Computed values

We ran r²SCANh on Mg$_{4}$TiSiO$_{8}$ in P2$_{1}$/m, No. 11 and found that its total magnetic moment per atom is 0.0 Bohr magnetons per atom.
We ran HSE on Sr$_{3}$Lu$_{4}$O$_{9}$ in C2/m, No. 12 and found that its total magnetic moment per atom is 0.0 Bohr magnetons per atom.